Computed values

tetragonal CsP4F13 (I-4, no. 82), uniaxial ε_[001] = -2.25%, ε_⊥ = 0 / DFT-PBE / strain-induced change in total energy 1.199 meV atom⁻¹ / stress along the uniaxial loading direction (positive for tension) -0.305 GPa
MoSeTe (R3m), +2% biaxial strain in the (0001) plane, other dimensions held / DFT (LDA) / strain-induced change in total energy 10.34 meV atom⁻¹ / ⟨σ_∥⟩ (tension positive) 3.807 GPa
rhombohedral SnGeSeTe (R3m, no. 160), (0001) in-plane biaxial strain of -3% / DFT-PBEsol / strain-induced change in total energy 13.89 meV atom⁻¹ / ⟨σ_∥⟩ (tension positive) -2.818 GPa
trigonal KLiNb2Se4 (P-3m1, no. 164), +3% uniaxial deformation along [11-20] / SevenNet-0 (machine-learned potential) / strain-induced change in total energy 4.493 meV atom⁻¹ / stress along the uniaxial loading direction (positive for tension) 2.314 GPa